DFT results

r2SCAN+rVV10 run on brookite TiO2 with 1 Al for Ti and 1 P for Ti in 8 formula units, lowest-energy configuration found, zero stress (remark: this method missed its lab check; the brookite cell is partly reconstructed; these methods wrongly put other TiO2 phases below rutile; the brookite cell's phonons weren't tested) finished: total energy referenced to the rutile polymorph = -51.0 meV per formula unit
CCSD(T)//ωB97X-D3(BJ) run on gaseous Cu(OiPr), name: isopropoxocopper (remark: not checked against measurements) finished: vertical ionization potential = 8.45 eV, adiabatic ionization energy = 8.30 eV, E(neutral) − E(anion) with both at the neutral equilibrium geometry = 1.00 eV, electron affinity (adiabatic) = 1.04 eV, anion VDE = 1.18 eV
DFT-HSE06 run on α-Al2O3 (R-3c), point defect Fe_{i}, charge +3, spin 1/2, about Ci symmetry, nucleus: O with 1 Fe at 1.88 Å and 4 Al at 1.91 to 2.15 Å, 1.88 Å from the atom with the most spin, mean of 2 alike finished: ¹⁷O Fermi contact term = 0.61 MHz, axial component of the ¹⁷O hyperfine tensor, (A∥ − A_iso)/2 = -3.58 MHz, electric quadrupole interaction constant eQV_zz/h of O-17 = -3.05 MHz, η_Q = 0.88, atomic spin population (Voronoi partitioning) = 0.001 electrons, atomic p spin population ρ_p (PAW sphere) = -0.002 electrons
harmonic transition-state theory on r2SCAN+rVV10//rev-vdW-DF2 run on conversion of surface-bound cyclo[CH(O)CHCHCHCHCH] to cyclo[CCHCH(O)CHCHCH] by O adatoms, with OH* as co-product, on Rh(211) (remark: the same calculation in rev-vdW-DF2 missed its lab check on barriers; a lower minimum lies just before the saddle; the slab's lower magnetic state isn't used) finished: log10 of the forward rate constant in s⁻¹ at 200 °C, per site at unit coverages = 3.8, log10 of the forward rate constant in s⁻¹ at 300 °C, per site at unit coverages = 5.4, log10 of the forward rate constant in s⁻¹ at 400 °C, per site at unit coverages = 6.5
r2SCAN with a full core hole run on amorphous InGaZnO4 (cooled at 3 K/ps), O atom (neighbours Zn at 1.99 Å (which has 4 O), Zn at 2.00 Å (4 O), Ga at 2.06 Å (5 O), In at 2.25 Å (5 O); 2.3 Å from the defect) at an O vacancy (charge +2; the missing O was bonded to 1 In, 1 Ga and 2 Zn; nearest metals Zn at 1.8 Å, Zn at 1.8 Å, Ga at 2.7 Å, In at 3.0 Å and Zn at 3.0 Å), 1 eV broadening, energy scale calibrated to ZnO's measured peak (remark: not checked against measurements; a learned potential made the glass; includes a lasting rearrangement of the glass) finished: maximum cross-section σ_max of the 1st of 3 O K-edge absorption peaks = 1.14 Mb, O K-edge absorption cross section at the 2nd of 3 peaks = 0.97 Mb, O K-edge absorption cross section at the 3rd of 3 peaks = 0.51 Mb
ωB97M-V//ωB97X-D3(BJ) run on the gas-phase dissociative ionization e⁻ + TiCp(NMe2)3 → TiCp(NMe2)2 + NMe2⁺ + 2 e⁻ (remark: not checked against measurements; a ground state's spin is unsure; the ion is taken intact, though it has a lower isomer) finished: 0 K thermochemical threshold energy = 11.42 eV
rev-vdW-DF2//r2SCAN+rVV10 run on H-passivated Ge(111) (one H per top Ge atom) in which 7.2 H/nm² have been swapped for I, reaction H(surface) + 1/2 I2(g) → I(surface) + 1/2 H2(g), 1.25 nm² surface cell (remark: r2SCAN+rVV10 missed its lab check on metals) finished: mean reaction energy between zero coverage and this coverage = -0.84 eV
optB88-vdW on rev-vdW-DF2 geometries run on pristine (111) face of Cu2O, ordered monolayer of the carboxylic acid C9H18O2 (R-COOH → RCOO* + H*, R = octyl, H* on a surface anion) (remark: this kind of calculation missed its lab check; a non-stoichiometric surface may be more stable; at one density or more, not every molecule is bonded to the surface; at one density or more, protons moved, so the layer isn't quite the equation's product; at one density or more, includes a rearrangement of the surface) finished: packing density with the lower energy per molecule (3.23 vs. 4.84) = 3.23 molecules/nm²
r2SCAN+rVV10 run on w-AlN:B with B at 4.17% of cation sites, uniform switching path through layered-hexagonal, (0001) film, ε_biax = +3%, one quasirandom Al46B2N48 cell finished: V‡ per cation site = 18.80 Å³, axial ratio c/a of the saddle-point configuration = 1.356, computed band gap (at the transition state) = 3.85 eV
r2SCAN+rVV10 run on polar o-HfO2 with 6.25% of the cations replaced by Eu and 1.56% of the O sites left vacant as compensation, cell and ions relaxed to zero stress, single Hf30Eu2O63 SQS cell finished: crystal density = 10.299 g/cc, effective polar phonon frequency ω_eff = 302 cm^-1
ωB97M-V/SMD//B3LYP-D4 run on Si-Si scission by HF2⁻(aq) (Si model cluster: Si(SiH3)F2-SiH3), 3 extra explicit H2O, [etchant] = 1 M, associative pathway (remark: this method missed its lab check) finished: electronic energy of the fourth transition state relative to the separated reactants (2 H transfers) = -33.7 kJ/mol, electronic energy ΔE of the product complex referenced to the free reactants = -199.2 kJ mol⁻¹
scalar-relativistic Hartree-Fock run on two-atom system of uncharged Ne and V in free space, spin-polarized (unrestricted), lowest state found (remark: unlike r2SCAN's) finished: number of excess majority-spin electrons at a distance of 2.4 Å = 3, number of excess majority-spin electrons at a distance of 2.6 Å = 3
DFT-r2SCAN run on diamond cubic Si (Fd-3m), Sn on Si's site, neutral finished: Sn displacement from the ideal lattice site = 0.00 angstrom
r2SCAN with HSE06 band edges run on t-ZrO2, point defect Si_{O}, under the most favourable growth conditions for the dopant, Δμ_Si = -0.1 eV and Δμ_O = -4.64 eV relative to the elemental phases (remark: an unsure finite-size correction; not checked against measurements) finished: E_f(q = +6, E_F = E_VBM) = -20.85 eV, E_form (E_F at midgap) = -3.72 eV
RPBE//r2SCAN+rVV10 run on α-quartz SiO2(0001) surface with 9.7 geminal OH groups per nm², etch step (*O)Si(OH)3 + H2O(g) → *OH + Si(OH)4(g) (H2O breaking the last Si-O back bond, with a neighbouring group of the surface as the proton's relay; once the site has reacted with 1 H2O), 1.44 nm² surface cell (remark: not checked against measurements) finished: energy change on adsorption of the intact reactant (negative if bound) = -0.28 eV, energy of reaction for infinitely separated reactants and products = -0.14 eV, reaction energy ΔE_r (free reactants to adsorbed products, desorption excluded) = -0.17 eV, desorption energy of the gas-phase product = 0.02 eV
HSE06 on r2SCAN geometries run on an extra Ru atom in hydrogenated amorphous silicon nitride (SiN:H) with 20% H, Fermi level at mid-gap (remark: not checked against measurements; the glass is a bond-switching model) finished: equilibrium charge state = 0.00 e